Computed values

Crystal  Space group  Functional  E_form [eV/atom]
PbCuOBr  P21/m  rev-vdW-DF2  -0.7